DFT results

freestanding ZrO₂ membrane with (110) faces and 8 cation layers, derived from the monoclinic P21/c polymorph, O → 2 F substitution, 2 per 39 Å² on each side by r2SCAN+rVV10 (remark: not checked against measurements) -> surface stress fxx (x along the 5.29 Å cell edge, tensile > 0) -0.05 N/m, in-plane surface stress normal to the 5.29 Å lattice vector (positive = tensile) -0.54 N/m, magnitude of the shear component of the surface stress along the 5.29 Å axis 0.09 N/m